Simulation summary

Calculations on ScMg₂SbO₆ (R3) with HSE06 hybrid DFT yield a calculated minimum direct band gap of 5.79 eV and a calculated band-gap energy (incl. SOC) of 5.71 eV.
Calculations on Bi₂PdCa₃ (Pnma) with r2SCAN meta-GGA yield a calculated minimum direct band gap of 0.32 eV and a calculated band-gap energy (incl. SOC) of 0.20 eV.
Calculations on SnTiO₄ (P4̄2₁m) (no spin) with HSE06 hybrid DFT yield a calculated minimum direct band gap of 3.68 eV and a D_calc of 5.72 g/cc.
With r2SCAN meta-GGA, we obtain for CuAg₂NaTe₂ (C2/m) a calculated minimum direct band gap of 0.71 eV.
Calculations on Ba3NbAs3O (Pnma) with HSE06 hybrid DFT yield a calculated minimum direct band gap of 1.65 eV, a calculated band-gap energy (incl. SOC) of 1.58 eV, a D_calc of 4.83 g/cc and an energy relative to competing phases of -57 meV/atom.
With HSE06 hybrid DFT, we obtain for LaGeSbO6 (P312) a calculated minimum direct band gap of 5.72 eV.
Calculations on half-Heusler PtScSb with HSE06 hybrid DFT yield a calculated minimum direct band gap of 1.40 eV and a calculated band-gap energy (incl. SOC) of 0.79 eV.
With r2SCAN+rVV10, we obtain for CaGe3S4 (Pm) a calculated minimum direct band gap of 0.87 eV.
With HSE06 hybrid DFT, we obtain for Ba₂SeO₅ (I4mm) a calculated minimum direct band gap of 3.86 eV.
Calculations on SnBeAg₂S₄ (I4̄) with HSE06+D3 yield a calculated minimum direct band gap of 2.22 eV, a D_calc of 4.81 g/cc and an energy relative to competing phases of -3 meV/atom.
Calculations on Li2CdGeO4 (Pmn21) with HSE06 hybrid DFT yield a calculated minimum direct band gap of 4.34 eV and a calculated band-gap energy (incl. SOC) of 4.18 eV.
Calculations on CaAgO2 (C2/m) with HSE06 hybrid DFT yield a calculated minimum direct band gap of 0.84 eV and a calculated band-gap energy (incl. SOC) of 0.56 eV.
With HSE06 hybrid DFT, we obtain for Cd2Mn3O8 (C2/m) a calculated minimum direct band gap of 3.28 eV.
With HSE06 hybrid DFT, we obtain for InB₃O₆ (Ibam) a calculated minimum direct band gap of 4.71 eV.
Calculations on InSbBr₆ (C2) with HSE06 hybrid DFT yield a calculated minimum direct band gap of 3.35 eV.
With HSE06+D3, we obtain for In(CH₂N₂)(CH₃PO₃N₂)(CH₅PO₃N₂)₂(OH)·2H₂O (P1) a calculated minimum direct band gap of 5.33 eV, a calculated band-gap energy (incl. SOC) of 5.30 eV, a D_calc of 2.18 g/cc and an energy relative to competing phases of 185 meV/atom.
With HSE06 hybrid DFT, we obtain for thortveitite-type scandium pyrogermanate a calculated minimum direct band gap of 6.40 eV, a D_calc of 4.21 g/cc and an energy relative to competing phases of -7 meV/atom.
Calculations on Bi4SeS5 (C2/m) with HSE06 hybrid DFT yield a calculated minimum direct band gap of 1.05 eV and a calculated band-gap energy (incl. SOC) of 0.44 eV.
Calculations on Ga₂Ag₂TeSe₃ (C2) with HSE06 hybrid DFT yield a calculated minimum direct band gap of 1.37 eV.
With HSE06 hybrid DFT, we obtain for Ti₃Bi₂Sm₂O₁₂ (I4/mmm) (remark: 4f levels left out) a calculated minimum direct band gap of 4.04 eV and a calculated band-gap energy (incl. SOC) of 3.62 eV.
With HSE06 hybrid DFT, we obtain for Zr₂LiN₃ (Cmcm) a calculated minimum direct band gap of 1.36 eV and a calculated band-gap energy (incl. SOC) of 1.35 eV.
Calculations on calcite-type GaBO3 (R-3c) with HSE06 hybrid DFT yield a calculated minimum direct band gap of 6.21 eV and a calculated band-gap energy (incl. SOC) of 6.20 eV.
With HSE06 hybrid DFT, we obtain for HfSi₂O₆ (C2/c) a calculated minimum direct band gap of 7.52 eV and a calculated band-gap energy (incl. SOC) of 7.43 eV.
Calculations on BaSrLaBiO6 (P-1) with HSE06 hybrid DFT yield a calculated minimum direct band gap of 3.86 eV.
In the lab, La2SiO5 (P21/c) shows an optical gap of 4.94 eV (undoped, indirect-allowed Tauc plot, diffuse reflectance). With HSE06 hybrid DFT, we obtain for La2SiO5 (P21/c) a calculated minimum direct band gap of 6.27 eV, a calculated band-gap energy (incl. SOC) of 6.20 eV, a D_calc of 5.45 g/cc and an energy relative to competing phases of -35 meV/atom.
Calculations on Co₆Sr₇O₁₉ (P2/c) with HSE06 hybrid DFT yield a calculated minimum direct band gap of 2.31 eV.
Calculations on Mo₃Mg₄O₁₂ (Pnma) with r2SCAN+U yield a calculated minimum direct band gap of 1.34 eV.
With HSE06 hybrid DFT, we obtain for CdCuAgSiTe₄ (I4̄) a calculated minimum direct band gap of 1.12 eV and a calculated band-gap energy (incl. SOC) of 0.90 eV.
When ZnGa2Se4 (I-4) is measured, the band gap is 2.2 eV (defect chalcopyrite, 298 K, approximate). Calculations on defect chalcopyrite zinc gallium selenide with HSE06 hybrid DFT yield a calculated minimum direct band gap of 2.57 eV.
Calculations on CuLuSrS₃ (Cmcm) with HSE06 hybrid DFT yield a calculated minimum direct band gap of 2.49 eV.
With HSE06 hybrid DFT, we obtain for GaBi₃O₆ (Cmc2₁) a calculated minimum direct band gap of 3.79 eV.
Measurements on MgSe (zinc blende, F-43m) find a band gap of 4.05 eV (300 K). With r2SCAN meta-GGA, we obtain for rock-salt magnesium selenide (Fm3̄m) a calculated minimum direct band gap of 3.43 eV.